DFT results

ZrFe$_3$Ge$_2$ (#194), neutral Fe vacancy (14-fold site), 36-atom cell | r2SCAN+rVV10 (remark: doubtful) | net spin moment of the cell: 38.49 μB
MgCd4S3Se2 (R3m), (11-20) surface, 6.3 Å film | MS0 (remark: doubtful: it includes the strain energy of another functional's geometry) | surface energy: 0.42 J/m2
Pt3Zn2O8 (C2/m) | DFT (PBEsol) | formation energy: -0.83 eV/atom
Y$_3$AsS$_2$(10-10) slab (#164), 10.2 Å film | vdW-DF2 (remark: doubtful: it includes the strain energy of another functional's geometry) | surface energy: 1.10 J/m2
wolframite-type scandium orthotantalate (#13), substitutional Se on the Ta site, 1 in 4 | WC (remark: doubtful: it includes the strain energy of another functional's geometry) | substitution energy: 10.41 eV
Ga$_2$Te$_5$ (digallium pentatelluride) (#87), substitutional Ta on the Te site (3-fold site), 1 in 20 | DFT-LDA | theoretical gap between filled and empty levels: 0.000 eV
Ru$_3$Sn$_7$ (#229), substitutional Si on the Sn site (7-fold site), 1 in 28 | HSEsol | theoretical gap between filled and empty levels: 0.000 eV
In3GaAl4As8 (Pm) | GAM | theoretical widest gap near the Fermi level: 0.849 eV | theoretical gap between filled and empty levels: 0.849 eV
TaMo$_2$Se$_2$Te$_4$ (#156), neutral Te vacancy (site 4 of 4), 36-atom cell, from the pure elements | rev-vdW-DF2 | formation energy: 2.66 eV
Sc2PdGa3 (P63/mmc) | PET-OMat-S (machine-learned potential) | elastic constant C44: 53.31 GPa | Poisson's ratio (Hill average): 0.272 | longitudinal speed of sound in a polycrystal: 5.058 km/s | transverse speed of sound in a polycrystal: 2.829 km/s | elastic Debye temperature: 361.4 K
Y$_2$HfRh$_2$(100) slab (#127), 10.4 Å film | DFT (r2SCAN) | surface energy: 1.84 J/m2
TiTaCo$_3$Cu (#160), substitutional Hf on the Ti site, 1 in 4 | DFT (PBEsol) | density of states within about 0.4 eV of the Fermi level: 1.311 states/eV per atom
Pd$_4$Cu$_5$ (#71), neutral Cu vacancy (next to 8 Cu and 4 Pd), 27-atom cell | hybrid DFT (HSE06) | density of states within about 0.4 eV of the Fermi level: 0.323 states/eV per atom
CoSn$_2$ (cobalt distannide) (#140) | r2SCAN+rVV10 | density of states within about 0.4 eV of the Fermi level: 0.474 states/eV per atom
LaScNi$_2$Sn$_2$ (#164) | optB88-vdW | bulk modulus: 89 GPa
Y2Ir3Ga (R-3m), Al substituting for Ga, 1 in 4 | vdW-DF-cx | density of states within about 0.4 eV of the Fermi level: 0.628 states/eV per atom
Sn$_3$Ge$_2$ (#8), neutral Sn vacancy (site 2 of 6), 30-atom cell | mBEEF | density of states within about 0.4 eV of the Fermi level: 0.279 states/eV per atom
Y$_3$PtPd$_2$Sn$_3$(10-10) slab (#189), 12.9 Å film | hybrid DFT (HSE06) | work function: 3.10 eV
NiIn2 (Fddd), (100) surface, 7.9 Å film | hybrid DFT (HSE06) | theoretical band gap: 0.00 eV
V$_4$Mo$_3$Fe (#123), neutral Mo vacancy (8-fold site), 32-atom cell, from the pure elements | SevenNet-0 (machine-learned potential) | formation energy: 2.80 eV
Ti$_2$ZnGa (#123), substitutional Sn on the Ga site, 1 in 8 | DFT (r2SCAN) | density of states within about 0.4 eV of the Fermi level: 0.800 states/eV per atom
CuAlSe$_2$ (copper aluminum selenide) (#84), substitutional Cd on the Cu site, 1 in 8 | LC-ωPBE | theoretical gap between filled and empty levels: 5.480 eV | net spin moment of the cell: 1 μB | largest spin moment on one atom: 0.311 μB
La2RhGa (P21/m), (010) surface, 5.9 Å film | DFT (PBEsol) | surface energy: 1.04 J/m2
Ti$_7$Rh(100) slab (#71), 4.6 Å film | PET-OMAD-S (machine-learned potential) | surface energy: 2.05 J/m2
Ti$_2$Ni (#227), substitutional In on the Ti site (6-fold site), 1 in 16 | DFT (r2SCAN) | substitution energy: 0.43 eV
laitakarite (Bi4Se3) (R-3m), Na substituting for Bi (6-fold site), 1 in 16 | r2SCAN+D3(BJ) | lattice constant a: 4.220 Å | lattice constant c: 41.01 Å | mean distance from the doped site to its 6 nearest neighbours: 3.000 Å | change in volume per atom: -1.537 %
SnGe7Si4 (Pm), neutral Ge vacancy (site 2 of 7), 24-atom cell, from the pure elements | TPSS (remark: doubtful: it includes the strain energy of another functional's geometry) | formation energy: 2.02 eV
LaYAgZn (#216), substitutional Li on the Ag site, 1 in 8 | r2SCAN+rVV10 | density of states within about 0.4 eV of the Fermi level: 0.896 states/eV per atom
Sc2InAlN4 (P4/mmm) | MACE-MPA-0+D3(BJ) (machine-learned potential) | bulk modulus: 211 GPa
Mg5ZnGa2 (P63/mmc), Ca substituting for Mg (4-fold site), 1 in 30 | hybrid DFT (HSE06) | substitution energy: -0.25 eV
MnPtCuAl (#216) | mBEEF (remark: doubtful: it includes the strain energy of another functional's geometry) | formation energy: -0.67 eV/atom
AlB2-type YB2 (P6/mmm), Na substituting for Y, 1 in 8 | rev-vdW-DF2 | density of states within about 0.4 eV of the Fermi level: 0.291 states/eV per atom